Calculated properties

* LuAlGa₂O₆ (space group Cm): PBEsol (remark: doubtful: it includes the strain energy of another functional's geometry) mixing energy relative to LuGa₃O₆ and LuAl₃O₆ in the Cm structure 16.01 meV/atom